{"formula": "AlN", "case": "gallium–lithium complex (Ga_Al–Li_Al), charge state +1, total spin 3/2, point group approx. Cs", "xc": "HSE06", "total spin population on the Al atoms [electrons]": 0.00, "total spin population on the Ga atoms [electrons]": 0.00, "total spin population on the Li atoms [electrons]": 0.13, "total spin population on the N atoms [electrons]": 2.88}
{"formula": "α-Al2O3", "case": "carbon–gallium complex (C_O–Ga_Al), defect charge +3, electron spin 1/2, point symmetry ~C1", "xc": "r2SCAN on HSE06 geometries", "total spin population on the Al atoms [electrons]": 0.07, "total spin population on the C atoms [electrons]": 0.58, "total spin population on the Ga atoms [electrons]": 0.03, "total spin population on the O atoms [electrons]": 0.32}